Relaxed structures from a DFT study of the etch step (*N)(*O)2Si(NH2) + HF(g) → (*N)(*O)SiF(NH2) + *OH (HF breaking the Si-O back bond, with a neighbouring group of the surface as the proton's relay) on amorphous Si2N2O with 1.7 NH2, 3.4 OH and 3.4 NH per nm²

They can include metastable forms, forms that only their symmetry keeps from distorting, and reference structures, such as a clean host or a free molecule. Many lattices were held, and may come from another functional. Learned potentials proposed many of the starting structures, and made any amorphous part.

A slab (1 F, 25 H, 38 N, 18 O and 35 Si atoms), relaxed in r2SCAN+rVV10 with the first 43 atoms held:
117
Lattice="10.922 0 0 0.0679 10.7905 0 0 0 25" pbc="T T F"
H 0.708 9.594 6
H 10.115 7.177 6.79
N 0.896 10.101 6.853
H 7.609 5.787 6.981
H 4.85 7.588 7.139
H 3.106 3.447 7.18
H 0.412 4.178 7.151
H 6.426 8.573 7.28
H 3.903 5.499 7.486
H 7.761 3.693 7.649
O 9.733 1.228 7.785
H 4.053 0.94 7.923
N 7.094 8.241 7.956
Si 10.594 10.637 7.956
N 2.712 3.195 8.079
Si 4.576 6.609 8.206
Si 7.427 6.565 8.23
Si 10.137 7.73 8.165
N 9.49 9.339 8.226
N 7.232 0.273 8.261
Si 1.631 9.395 8.302
H 3.095 9.39 8.338
N 7.762 3.069 8.437
Si 1.142 3.917 8.402
H 6.286 0.528 8.525
Si 8.35 1.501 8.583
N 0.922 7.84 8.628
Si 3.59 1.934 8.909
Si 7.85 9.495 8.861
N 6.018 6.035 9.082
N 8.939 6.819 9.06
N 0.775 10.541 9.269
N 3.588 7.161 9.469
O 0.424 2.97 9.571
N 1.164 5.246 9.554
Si 1.85 6.815 9.665
O 4.874 2.335 9.835
O 2.588 1.441 10.069
Si 8.107 3.356 10.133
N 8.503 1.684 10.305
N 9.365 4.446 10.44
Si 9.002 6.091 10.548
Si 0.161 4.258 10.594
Si 1.458 0.439 10.608
N 7.657 9.655 10.611
Si 6.164 5.468 10.731
N 6.687 3.829 10.955
Si 3.831 7.176 11.189
Si 7.765 0.537 11.256
Si 5.566 2.566 11.291
O 10.336 6.614 11.283
N 2.101 7.258 11.346
O 2.453 10.035 11.271
N 7.525 6.314 11.395
O 4.797 5.893 11.501
N 0.43 1.039 11.883
N 6.262 1.102 11.963
Si 1.807 8.782 12.069
N 0.137 9.111 12.086
O 4.385 8.369 12.151
O 4.589 3.361 12.294
N 0.427 4.017 12.315
Si 7.962 9.207 12.318
N 8.796 10.727 12.538
Si 10.433 7.636 12.551
Si 10.464 10.617 12.684
Si 0.835 2.417 12.86
Si 8.018 6.415 13.036
N 8.836 7.92 12.984
N 2.449 2.222 13.325
N 6.631 9.324 13.41
Si 5.919 0.177 13.452
Si 3.679 3.366 13.604
N 8.991 5.149 13.742
Si 10.752 5.062 13.705
N 0.375 6.726 13.688
N 2.302 8.677 13.723
Si 3.974 8.976 13.667
N 4.306 10.678 13.758
O 3.18 4.815 14.109
O 10.889 2.159 14.247
N 6.91 6.465 14.317
O 10.713 10.49 14.321
Si 3.242 1.126 14.422
O 6.607 1.009 14.687
Si 6.423 8.09 14.689
O 6.714 3.737 14.762
Si 1.368 7.659 14.773
N 4.363 2.413 14.882
Si 7.711 5.009 14.964
N 4.766 8.201 14.956
N 0.613 4.563 15.147
Si 0.326 0.91 15.235
Si 6.021 2.378 15.359
H 4.236 7.455 15.406
H 10.879 9.188 15.405
N 2.006 0.69 15.523
Si 2.247 5.003 15.47
H 0.304 3.708 15.583
N 2.341 6.674 15.784
O 0.447 8.475 15.851
H 8.182 8.418 16.093
O 7.231 8.564 16.063
H 2.212 0.026 16.264
H 3.341 3.371 16.464
N 8.224 5.013 16.567
H 9.545 1.035 16.679
O 10.508 1.023 16.667
O 2.818 4.148 16.725
H 2.228 6.922 16.763
H 9.063 5.491 16.859
N 6.382 2.294 17.018
H 8.034 4.194 17.131
H 6.63 9.605 17.095
H 6.315 1.372 17.442
H 6.006 2.996 17.641
F 6.267 10.235 17.719

A slab (1 F, 25 H, 38 N, 18 O and 35 Si atoms), relaxed in r2SCAN+rVV10 with the first 43 atoms held:
117
Lattice="10.922 0 0 0.0679 10.7905 0 0 0 25" pbc="T T F"
H 0.708 9.594 6
H 10.115 7.177 6.79
N 0.896 10.101 6.853
H 7.609 5.787 6.981
H 4.85 7.588 7.139
H 3.106 3.447 7.18
H 0.412 4.178 7.151
H 6.426 8.573 7.28
H 3.903 5.499 7.486
H 7.761 3.693 7.649
O 9.733 1.228 7.785
H 4.053 0.94 7.923
N 7.094 8.241 7.956
Si 10.594 10.637 7.956
N 2.712 3.195 8.079
Si 4.576 6.609 8.206
Si 7.427 6.565 8.23
Si 10.137 7.73 8.165
N 9.49 9.339 8.226
N 7.232 0.273 8.261
Si 1.631 9.395 8.302
H 3.095 9.39 8.338
N 7.762 3.069 8.437
Si 1.142 3.917 8.402
H 6.286 0.528 8.525
Si 8.35 1.501 8.583
N 0.922 7.84 8.628
Si 3.59 1.934 8.909
Si 7.85 9.495 8.861
N 6.018 6.035 9.082
N 8.939 6.819 9.06
N 0.775 10.541 9.269
N 3.588 7.161 9.469
O 0.424 2.97 9.571
N 1.164 5.246 9.554
Si 1.85 6.815 9.665
O 4.874 2.335 9.835
O 2.588 1.441 10.069
Si 8.107 3.356 10.133
N 8.503 1.684 10.305
N 9.365 4.446 10.44
Si 9.002 6.091 10.548
Si 0.161 4.258 10.594
Si 1.459 0.443 10.609
N 7.666 9.659 10.606
Si 6.161 5.468 10.735
N 6.681 3.829 10.962
Si 3.823 7.179 11.19
O 2.451 10.017 11.235
Si 7.771 0.545 11.259
Si 5.548 2.569 11.292
O 10.332 6.613 11.287
N 2.093 7.256 11.345
N 7.526 6.311 11.414
O 4.802 5.905 11.512
N 0.454 1.047 11.892
N 6.265 1.109 11.95
Si 1.786 8.789 12.045
O 4.368 8.384 12.141
N 0.119 9.12 12.063
O 4.546 3.312 12.298
N 0.457 4.009 12.315
Si 7.992 9.211 12.288
Si 10.44 7.642 12.548
N 8.801 10.731 12.539
Si 10.479 10.635 12.687
Si 0.891 2.402 12.916
Si 8.051 6.418 13.044
N 8.844 7.928 12.986
Si 5.862 0.191 13.402
N 6.629 9.325 13.355
N 2.441 2.157 13.524
Si 3.666 3.287 13.644
Si 3.909 9.041 13.628
Si 10.791 5.053 13.694
N 0.381 6.729 13.681
N 2.258 8.707 13.705
N 4.274 10.709 13.714
N 9.014 5.163 13.759
O 3.217 4.789 14.097
O 10.79 2.182 14.214
O 10.718 10.499 14.32
N 6.961 6.508 14.373
Si 6.311 8.072 14.512
O 6.623 0.946 14.674
Si 3.366 1.044 14.85
Si 1.361 7.67 14.766
N 4.453 2.473 14.938
O 6.898 3.688 14.879
N 4.697 8.162 14.883
Si 7.787 5.038 15.016
N 0.643 4.568 15.145
Si 0.228 0.967 15.248
H 4.137 7.386 15.256
Si 6.091 2.346 15.386
Si 2.285 5.004 15.443
H 10.894 9.197 15.44
H 0.38 3.675 15.533
N 1.858 0.797 15.696
N 2.369 6.684 15.741
H 7.362 9.856 15.659
O 0.449 8.462 15.863
O 6.975 9.016 15.998
F 4.19 0.33 16.21
H 9.317 1.24 16.518
H 3.453 3.463 16.476
H 6.153 9.296 16.452
H 1.985 0.313 16.578
O 10.263 1.082 16.608
N 8.242 5.23 16.634
O 2.859 4.191 16.728
H 2.273 6.926 16.723
H 8.907 5.961 16.853
N 6.498 2.18 17.043
H 8.472 4.395 17.158
H 5.943 1.494 17.541
H 6.507 3.035 17.586

A slab (1 F, 25 H, 38 N, 18 O and 35 Si atoms), relaxed in r2SCAN+rVV10 with the first 43 atoms held:
117
Lattice="10.922 0 0 0.0679 10.7905 0 0 0 25" pbc="T T F"
H 0.708 9.594 6
H 10.115 7.177 6.79
N 0.896 10.101 6.853
H 7.609 5.787 6.981
H 4.85 7.588 7.139
H 3.106 3.447 7.18
H 0.412 4.178 7.151
H 6.426 8.573 7.28
H 3.903 5.499 7.486
H 7.761 3.693 7.649
O 9.733 1.228 7.785
H 4.053 0.94 7.923
N 7.094 8.241 7.956
Si 10.594 10.637 7.956
N 2.712 3.195 8.079
Si 4.576 6.609 8.206
Si 7.427 6.565 8.23
Si 10.137 7.73 8.165
N 9.49 9.339 8.226
N 7.232 0.273 8.261
Si 1.631 9.395 8.302
H 3.095 9.39 8.338
N 7.762 3.069 8.437
Si 1.142 3.917 8.402
H 6.286 0.528 8.525
Si 8.35 1.501 8.583
N 0.922 7.84 8.628
Si 3.59 1.934 8.909
Si 7.85 9.495 8.861
N 6.018 6.035 9.082
N 8.939 6.819 9.06
N 0.775 10.541 9.269
N 3.588 7.161 9.469
O 0.424 2.97 9.571
N 1.164 5.246 9.554
Si 1.85 6.815 9.665
O 4.874 2.335 9.835
O 2.588 1.441 10.069
Si 8.107 3.356 10.133
N 8.503 1.684 10.305
N 9.365 4.446 10.44
Si 9.002 6.091 10.548
Si 0.161 4.258 10.594
Si 1.459 0.444 10.609
N 7.668 9.66 10.606
Si 6.162 5.469 10.736
N 6.681 3.83 10.962
Si 3.824 7.18 11.189
O 2.451 10.017 11.233
Si 7.772 0.545 11.26
Si 5.548 2.569 11.293
O 10.333 6.612 11.287
N 2.093 7.256 11.345
N 7.526 6.311 11.414
O 4.803 5.906 11.513
N 0.455 1.047 11.893
N 6.266 1.11 11.951
Si 1.786 8.789 12.043
O 4.367 8.388 12.136
N 0.119 9.12 12.061
O 4.547 3.312 12.301
N 0.458 4.008 12.316
Si 7.993 9.212 12.289
Si 10.441 7.642 12.547
N 8.802 10.732 12.54
Si 10.479 10.635 12.687
Si 0.893 2.402 12.917
Si 8.051 6.419 13.046
N 8.845 7.929 12.984
Si 5.863 0.19 13.401
N 6.63 9.325 13.355
N 2.442 2.158 13.527
Si 3.668 3.287 13.647
Si 3.909 9.041 13.625
Si 10.792 5.054 13.694
N 0.38 6.73 13.682
N 2.258 8.708 13.703
N 4.275 10.708 13.712
N 9.015 5.164 13.758
O 3.218 4.789 14.101
O 10.793 2.181 14.217
O 10.721 10.498 14.319
N 6.965 6.51 14.377
Si 6.311 8.074 14.514
O 6.624 0.943 14.676
Si 3.368 1.043 14.848
Si 1.359 7.673 14.766
N 4.454 2.471 14.94
O 6.896 3.689 14.879
N 4.694 8.157 14.877
Si 7.791 5.036 15.016
N 0.642 4.568 15.146
Si 0.232 0.964 15.248
H 4.135 7.38 15.247
Si 6.093 2.345 15.386
Si 2.284 5.005 15.445
H 10.885 9.193 15.445
H 0.378 3.675 15.532
N 1.863 0.793 15.695
N 2.366 6.686 15.742
H 7.323 9.878 15.661
O 0.449 8.462 15.865
O 6.947 9.033 16.003
F 4.195 0.323 16.208
H 6.111 9.303 16.44
H 9.326 1.242 16.524
H 3.445 3.462 16.485
H 1.989 0.296 16.571
O 10.272 1.075 16.61
N 8.26 5.211 16.631
O 2.856 4.196 16.733
H 2.272 6.93 16.723
H 8.961 5.907 16.852
N 6.505 2.177 17.042
H 8.432 4.368 17.163
H 5.972 1.465 17.529
H 6.475 3.025 17.594

A slab (1 F, 25 H, 38 N, 18 O and 35 Si atoms), relaxed in r2SCAN+rVV10 with the first 43 atoms held:
117
Lattice="10.922 0 0 0.0679 10.7905 0 0 0 25" pbc="T T F"
H 0.708 9.594 6
H 10.115 7.177 6.79
N 0.896 10.101 6.853
H 7.609 5.787 6.981
H 4.85 7.588 7.139
H 3.106 3.447 7.18
H 0.412 4.178 7.151
H 6.426 8.573 7.28
H 3.903 5.499 7.486
H 7.761 3.693 7.649
O 9.733 1.228 7.785
H 4.053 0.94 7.923
N 7.094 8.241 7.956
Si 10.594 10.637 7.956
N 2.712 3.195 8.079
Si 4.576 6.609 8.206
Si 7.427 6.565 8.23
Si 10.137 7.73 8.165
N 9.49 9.339 8.226
N 7.232 0.273 8.261
Si 1.631 9.395 8.302
H 3.095 9.39 8.338
N 7.762 3.069 8.437
Si 1.142 3.917 8.402
H 6.286 0.528 8.525
Si 8.35 1.501 8.583
N 0.922 7.84 8.628
Si 3.59 1.934 8.909
Si 7.85 9.495 8.861
N 6.018 6.035 9.082
N 8.939 6.819 9.06
N 0.775 10.541 9.269
N 3.588 7.161 9.469
O 0.424 2.97 9.571
N 1.164 5.246 9.554
Si 1.85 6.815 9.665
O 4.874 2.335 9.835
O 2.588 1.441 10.069
Si 8.107 3.356 10.133
N 8.503 1.684 10.305
N 9.365 4.446 10.44
Si 9.002 6.091 10.548
Si 0.161 4.258 10.594
Si 1.461 0.437 10.612
N 7.664 9.669 10.612
Si 6.161 5.472 10.733
N 6.683 3.83 10.964
Si 3.824 7.176 11.191
O 2.45 10.013 11.24
Si 7.783 0.543 11.262
Si 5.543 2.584 11.285
O 10.333 6.612 11.289
N 2.094 7.252 11.346
N 7.523 6.311 11.4
O 4.798 5.897 11.505
N 0.459 1.041 11.899
N 6.265 1.125 11.963
O 4.366 8.38 12.141
Si 1.798 8.781 12.061
N 0.127 9.114 12.079
O 4.52 3.335 12.262
N 0.458 4.004 12.316
Si 7.984 9.215 12.307
N 8.806 10.738 12.547
Si 10.431 7.639 12.555
Si 10.484 10.627 12.695
Si 0.886 2.399 12.918
Si 8.02 6.415 13.04
N 8.83 7.921 12.977
Si 5.804 0.123 13.31
N 6.62 9.339 13.362
N 2.445 2.167 13.523
Si 3.656 3.314 13.613
Si 10.783 5.055 13.691
N 9.012 5.157 13.741
N 0.375 6.73 13.69
N 2.277 8.687 13.72
Si 3.94 8.989 13.66
N 4.253 10.693 13.701
O 3.206 4.798 14.102
O 10.797 2.169 14.225
O 10.714 10.489 14.328
N 6.934 6.478 14.354
O 6.633 0.956 14.675
Si 6.422 8.128 14.668
Si 3.362 1.056 14.815
Si 1.361 7.667 14.778
N 4.487 2.483 14.867
N 4.758 8.17 14.903
O 6.962 3.692 15.007
Si 7.813 5.095 15.028
N 0.634 4.561 15.142
H 7.069 0.302 15.256
Si 0.239 0.946 15.251
H 4.228 7.411 15.332
Si 2.271 5.007 15.45
Si 6.051 2.432 15.456
H 0.371 3.665 15.522
H 10.826 9.143 15.475
N 1.873 0.798 15.68
N 2.356 6.678 15.762
O 0.447 8.449 15.882
O 7.32 8.826 15.869
F 4.204 0.415 16.179
H 2.012 0.286 16.546
H 3.37 3.416 16.525
H 9.357 1.012 16.602
O 10.316 1.059 16.637
N 8.337 5.338 16.626
O 2.838 4.194 16.741
H 9.07 6.029 16.747
H 2.262 6.922 16.742
H 7.345 8.379 16.72
N 6.408 2.069 17.074
H 8.577 4.517 17.167
H 5.784 1.407 17.519
H 6.635 2.828 17.7

A slab (1 F, 25 H, 38 N, 18 O and 35 Si atoms), relaxed in r2SCAN+rVV10 with the first 43 atoms held:
117
Lattice="10.922 0 0 0.0679 10.7905 0 0 0 25" pbc="T T F"
H 0.708 9.594 6
H 10.115 7.177 6.79
N 0.896 10.101 6.853
H 7.609 5.787 6.981
H 4.85 7.588 7.139
H 3.106 3.447 7.18
H 0.412 4.178 7.151
H 6.426 8.573 7.28
H 3.903 5.499 7.486
H 7.761 3.693 7.649
O 9.733 1.228 7.785
H 4.053 0.94 7.923
N 7.094 8.241 7.956
Si 10.594 10.637 7.956
N 2.712 3.195 8.079
Si 4.576 6.609 8.206
Si 7.427 6.565 8.23
Si 10.137 7.73 8.165
N 9.49 9.339 8.226
N 7.232 0.273 8.261
Si 1.631 9.395 8.302
H 3.095 9.39 8.338
N 7.762 3.069 8.437
Si 1.142 3.917 8.402
H 6.286 0.528 8.525
Si 8.35 1.501 8.583
N 0.922 7.84 8.628
Si 3.59 1.934 8.909
Si 7.85 9.495 8.861
N 6.018 6.035 9.082
N 8.939 6.819 9.06
N 0.775 10.541 9.269
N 3.588 7.161 9.469
O 0.424 2.97 9.571
N 1.164 5.246 9.554
Si 1.85 6.815 9.665
O 4.874 2.335 9.835
O 2.588 1.441 10.069
Si 8.107 3.356 10.133
N 8.503 1.684 10.305
N 9.365 4.446 10.44
Si 9.002 6.091 10.548
Si 0.161 4.258 10.594
Si 1.459 0.44 10.613
N 7.7 9.662 10.621
Si 6.156 5.468 10.731
N 6.682 3.825 10.966
Si 7.777 0.536 11.248
Si 3.823 7.177 11.193
O 2.443 10.016 11.245
Si 5.544 2.574 11.283
O 10.327 6.616 11.295
N 2.091 7.257 11.346
N 7.521 6.308 11.387
O 4.791 5.89 11.501
N 0.455 1.045 11.903
N 6.244 1.088 11.907
O 4.368 8.379 12.145
Si 1.79 8.784 12.065
N 0.114 9.119 12.084
O 4.543 3.309 12.296
N 0.456 4.005 12.319
Si 7.973 9.22 12.333
Si 10.419 7.642 12.563
N 8.78 10.77 12.587
Si 10.477 10.634 12.7
Si 0.887 2.401 12.929
Si 8 6.41 13.026
N 8.817 7.919 12.986
Si 5.789 0.123 13.292
N 6.613 9.344 13.384
N 2.442 2.167 13.541
Si 3.664 3.301 13.641
Si 10.783 5.062 13.69
N 9.011 5.167 13.747
N 0.373 6.736 13.692
N 2.277 8.692 13.721
Si 3.945 8.993 13.666
N 4.248 10.705 13.706
O 3.207 4.789 14.117
O 10.79 2.168 14.232
N 6.878 6.443 14.295
O 10.699 10.491 14.332
H 7.632 0.925 14.387
O 6.672 1.068 14.54
Si 6.425 8.1 14.694
Si 3.359 1.048 14.845
Si 1.362 7.673 14.78
N 4.479 2.474 14.914
N 4.761 8.197 14.918
Si 7.813 5.128 15.026
O 6.926 3.753 15.086
N 0.622 4.572 15.151
Si 0.226 0.944 15.265
H 4.229 7.469 15.392
Si 6.062 2.438 15.466
H 0.365 3.668 15.517
Si 2.268 5.01 15.459
H 10.823 9.147 15.475
N 1.859 0.8 15.695
N 2.35 6.682 15.767
O 0.445 8.454 15.882
O 7.345 8.563 15.963
F 4.185 0.379 16.184
H 7.892 7.861 16.341
H 3.372 3.429 16.542
N 8.474 5.507 16.545
H 1.992 0.288 16.562
H 9.35 0.842 16.644
O 10.29 1.042 16.639
H 9.477 5.649 16.583
H 2.256 6.927 16.747
O 2.82 4.196 16.753
N 6.459 1.99 17.044
H 5.926 1.23 17.446
H 8.139 5.092 17.401
H 6.694 2.689 17.731

A slab (1 F, 25 H, 38 N, 18 O and 35 Si atoms), relaxed in r2SCAN+rVV10 with the first 43 atoms held:
117
Lattice="10.922 0 0 0.0679 10.7905 0 0 0 25" pbc="T T F"
H 0.708 9.594 6
H 10.115 7.177 6.79
N 0.896 10.101 6.853
H 7.609 5.787 6.981
H 4.85 7.588 7.139
H 3.106 3.447 7.18
H 0.412 4.178 7.151
H 6.426 8.573 7.28
H 3.903 5.499 7.486
H 7.761 3.693 7.649
O 9.733 1.228 7.785
H 4.053 0.94 7.923
N 7.094 8.241 7.956
Si 10.594 10.637 7.956
N 2.712 3.195 8.079
Si 4.576 6.609 8.206
Si 7.427 6.565 8.23
Si 10.137 7.73 8.165
N 9.49 9.339 8.226
N 7.232 0.273 8.261
Si 1.631 9.395 8.302
H 3.095 9.39 8.338
N 7.762 3.069 8.437
Si 1.142 3.917 8.402
H 6.286 0.528 8.525
Si 8.35 1.501 8.583
N 0.922 7.84 8.628
Si 3.59 1.934 8.909
Si 7.85 9.495 8.861
N 6.018 6.035 9.082
N 8.939 6.819 9.06
N 0.775 10.541 9.269
N 3.588 7.161 9.469
O 0.424 2.97 9.571
N 1.164 5.246 9.554
Si 1.85 6.815 9.665
O 4.874 2.335 9.835
O 2.588 1.441 10.069
Si 8.107 3.356 10.133
N 8.503 1.684 10.305
N 9.365 4.446 10.44
Si 9.002 6.091 10.548
Si 0.161 4.258 10.594
Si 1.459 0.439 10.609
N 7.648 9.662 10.605
Si 6.159 5.466 10.726
N 6.684 3.83 10.955
Si 3.831 7.182 11.186
Si 7.768 0.541 11.262
Si 5.555 2.577 11.302
O 10.341 6.605 11.282
N 2.101 7.255 11.346
O 2.454 10.033 11.265
N 7.519 6.312 11.382
O 4.8 5.903 11.504
N 0.447 1.041 11.897
N 6.266 1.12 11.98
O 4.372 8.389 12.133
Si 1.81 8.781 12.067
N 0.139 9.11 12.076
O 4.586 3.395 12.306
N 0.44 4.008 12.319
Si 7.961 9.196 12.302
Si 10.429 7.64 12.543
N 8.805 10.712 12.529
Si 10.472 10.615 12.687
Si 0.87 2.409 12.882
Si 7.998 6.409 13.019
N 8.829 7.906 12.964
Si 5.934 0.155 13.431
N 2.488 2.219 13.357
N 6.61 9.286 13.363
Si 3.694 3.38 13.636
Si 10.75 5.073 13.678
N 8.993 5.156 13.724
N 0.376 6.736 13.681
N 2.308 8.68 13.72
Si 3.981 8.982 13.66
N 4.33 10.685 13.774
O 3.176 4.798 14.212
O 0.026 2.143 14.283
N 6.886 6.441 14.301
O 10.736 10.48 14.317
Si 3.301 1.142 14.463
O 6.764 0.875 14.652
Si 6.44 8.089 14.674
Si 1.372 7.665 14.767
N 4.442 2.433 14.884
N 4.772 8.188 14.934
Si 7.802 5.098 15.013
O 6.896 3.742 15.052
Si 0.383 0.871 15.246
N 0.534 4.586 15.15
H 7.049 0.249 15.33
H 4.228 7.455 15.387
N 2.061 0.658 15.536
H 0.256 3.693 15.53
Si 2.158 4.992 15.526
H 10.801 9.122 15.455
N 2.324 6.674 15.797
Si 5.713 2.971 15.876
O 0.46 8.463 15.868
O 7.34 8.606 15.948
H 2.332 10.761 16.254
H 7.844 7.92 16.404
N 8.445 5.453 16.551
H 9.422 5.725 16.575
H 9.609 0.826 16.69
O 10.563 0.948 16.683
O 2.495 4.097 16.817
H 5.25 5.132 16.807
H 2.124 6.921 16.763
F 6.239 1.878 16.916
H 3.465 4.03 17.039
N 5.157 4.151 17.044
H 8.239 4.846 17.332
H 5.494 4.009 17.988

A slab (1 F, 25 H, 38 N, 18 O and 35 Si atoms), relaxed in r2SCAN+rVV10 with the first 43 atoms held:
117
Lattice="10.922 0 0 0.0679 10.7905 0 0 0 25" pbc="T T F"
H 0.708 9.594 6
H 10.115 7.177 6.79
N 0.896 10.101 6.853
H 7.609 5.787 6.981
H 4.85 7.588 7.139
H 3.106 3.447 7.18
H 0.412 4.178 7.151
H 6.426 8.573 7.28
H 3.903 5.499 7.486
H 7.761 3.693 7.649
O 9.733 1.228 7.785
H 4.053 0.94 7.923
N 7.094 8.241 7.956
Si 10.594 10.637 7.956
N 2.712 3.195 8.079
Si 4.576 6.609 8.206
Si 7.427 6.565 8.23
Si 10.137 7.73 8.165
N 9.49 9.339 8.226
N 7.232 0.273 8.261
Si 1.631 9.395 8.302
H 3.095 9.39 8.338
N 7.762 3.069 8.437
Si 1.142 3.917 8.402
H 6.286 0.528 8.525
Si 8.35 1.501 8.583
N 0.922 7.84 8.628
Si 3.59 1.934 8.909
Si 7.85 9.495 8.861
N 6.018 6.035 9.082
N 8.939 6.819 9.06
N 0.775 10.541 9.269
N 3.588 7.161 9.469
O 0.424 2.97 9.571
N 1.164 5.246 9.554
Si 1.85 6.815 9.665
O 4.874 2.335 9.835
O 2.588 1.441 10.069
Si 8.107 3.356 10.133
N 8.503 1.684 10.305
N 9.365 4.446 10.44
Si 9.002 6.091 10.548
Si 0.161 4.258 10.594
Si 1.456 0.442 10.609
N 7.653 9.655 10.614
Si 6.16 5.464 10.727
N 6.687 3.828 10.955
Si 3.833 7.181 11.19
Si 7.765 0.537 11.254
Si 5.566 2.565 11.29
O 10.334 6.608 11.292
N 2.102 7.258 11.347
O 2.448 10.035 11.272
N 7.522 6.31 11.381
O 4.796 5.893 11.498
N 0.429 1.042 11.886
N 6.261 1.102 11.956
Si 1.798 8.781 12.066
N 0.127 9.108 12.071
O 4.39 8.376 12.151
O 4.601 3.363 12.303
N 0.413 4.016 12.325
Si 7.962 9.215 12.326
N 8.797 10.732 12.537
Si 10.419 7.641 12.554
Si 10.465 10.616 12.683
Si 0.828 2.414 12.876
Si 7.995 6.412 13.019
N 8.818 7.913 12.977
N 2.45 2.231 13.324
N 6.64 9.346 13.436
Si 5.922 0.198 13.455
Si 3.675 3.378 13.601
Si 10.74 5.07 13.709
N 0.36 6.738 13.699
N 2.299 8.682 13.719
Si 3.97 8.993 13.663
N 8.972 5.158 13.759
N 4.309 10.697 13.76
O 3.165 4.827 14.095
O 10.899 2.144 14.272
N 6.836 6.445 14.251
O 10.726 10.465 14.308
Si 3.239 1.139 14.426
O 6.616 1.053 14.666
Si 6.419 8.083 14.67
Si 1.366 7.671 14.776
N 4.353 2.44 14.895
O 6.73 3.755 14.92
Si 7.689 5.062 14.972
N 4.765 8.225 14.957
N 0.596 4.575 15.158
Si 0.317 0.872 15.251
Si 5.995 2.365 15.411
H 4.23 7.48 15.404
N 2.01 0.692 15.523
H 0.328 3.678 15.537
Si 2.239 5.013 15.462
H 10.806 9.123 15.486
N 2.345 6.68 15.78
O 0.475 8.468 15.889
O 7.363 8.425 16.003
H 2.222 0.035 16.267
H 3.33 3.367 16.412
H 7.745 7.627 16.413
N 8.251 5.395 16.55
H 9.25 5.55 16.638
H 7.838 9.714 16.626
O 10.503 0.932 16.674
O 2.821 4.144 16.703
H 9.614 0.546 16.773
H 2.2 6.919 16.757
N 6.214 2.139 17.069
F 8.157 10.515 17.09
H 7.931 4.795 17.3
H 6.7 1.317 17.4
H 5.692 2.614 17.787

A slab (1 F, 25 H, 38 N, 18 O and 35 Si atoms), relaxed in r2SCAN+rVV10 with the first 43 atoms held:
117
Lattice="10.922 0 0 0.0679 10.7905 0 0 0 25" pbc="T T F"
H 0.708 9.594 6
H 10.115 7.177 6.79
N 0.896 10.101 6.853
H 7.609 5.787 6.981
H 4.85 7.588 7.139
H 3.106 3.447 7.18
H 0.412 4.178 7.151
H 6.426 8.573 7.28
H 3.903 5.499 7.486
H 7.761 3.693 7.649
O 9.733 1.228 7.785
H 4.053 0.94 7.923
N 7.094 8.241 7.956
Si 10.594 10.637 7.956
N 2.712 3.195 8.079
Si 4.576 6.609 8.206
Si 7.427 6.565 8.23
Si 10.137 7.73 8.165
N 9.49 9.339 8.226
N 7.232 0.273 8.261
Si 1.631 9.395 8.302
H 3.095 9.39 8.338
N 7.762 3.069 8.437
Si 1.142 3.917 8.402
H 6.286 0.528 8.525
Si 8.35 1.501 8.583
N 0.922 7.84 8.628
Si 3.59 1.934 8.909
Si 7.85 9.495 8.861
N 6.018 6.035 9.082
N 8.939 6.819 9.06
N 0.775 10.541 9.269
N 3.588 7.161 9.469
O 0.424 2.97 9.571
N 1.164 5.246 9.554
Si 1.85 6.815 9.665
O 4.874 2.335 9.835
O 2.588 1.441 10.069
Si 8.107 3.356 10.133
N 8.503 1.684 10.305
N 9.365 4.446 10.44
Si 9.002 6.091 10.548
Si 0.161 4.258 10.594
Si 1.456 0.442 10.609
N 7.653 9.656 10.615
Si 6.16 5.465 10.727
N 6.687 3.829 10.955
Si 3.833 7.18 11.19
Si 7.766 0.537 11.255
Si 5.566 2.566 11.29
O 10.334 6.608 11.292
N 2.102 7.258 11.347
O 2.448 10.036 11.273
N 7.522 6.31 11.382
O 4.798 5.895 11.501
N 0.428 1.042 11.885
N 6.262 1.104 11.959
Si 1.798 8.781 12.067
N 0.128 9.108 12.071
O 4.39 8.374 12.151
O 4.599 3.366 12.3
N 0.413 4.017 12.324
Si 7.962 9.216 12.327
N 8.797 10.732 12.538
Si 10.419 7.641 12.553
Si 10.466 10.616 12.684
Si 0.828 2.414 12.873
Si 7.996 6.413 13.02
N 8.82 7.914 12.978
N 2.449 2.23 13.319
N 6.639 9.345 13.437
Si 5.92 0.197 13.456
Si 3.673 3.378 13.598
Si 10.741 5.07 13.708
N 0.36 6.738 13.698
N 2.299 8.68 13.719
Si 3.97 8.991 13.663
N 8.973 5.158 13.758
N 4.308 10.695 13.759
O 3.163 4.826 14.095
O 10.9 2.146 14.269
N 6.841 6.445 14.256
O 10.729 10.467 14.309
Si 3.239 1.139 14.422
O 6.611 1.046 14.674
Si 6.419 8.083 14.671
Si 1.364 7.671 14.777
N 4.353 2.439 14.889
O 6.726 3.753 14.904
Si 7.689 5.056 14.969
N 4.764 8.222 14.955
N 0.594 4.574 15.158
Si 0.319 0.877 15.251
Si 5.994 2.367 15.406
H 4.227 7.478 15.403
N 2.012 0.698 15.523
H 0.325 3.677 15.536
Si 2.237 5.012 15.462
H 10.805 9.125 15.489
N 2.344 6.679 15.781
O 0.471 8.466 15.89
O 7.361 8.431 16.003
H 2.227 0.052 16.275
H 3.322 3.361 16.415
H 7.742 7.639 16.421
N 8.243 5.362 16.554
H 7.84 9.719 16.619
O 10.506 0.943 16.673
O 2.82 4.144 16.704
H 9.239 5.523 16.65
H 9.616 0.559 16.771
H 2.2 6.918 16.758
N 6.219 2.159 17.067
F 8.165 10.517 17.086
H 7.926 4.741 17.288
H 6.686 1.331 17.408
H 5.706 2.651 17.779
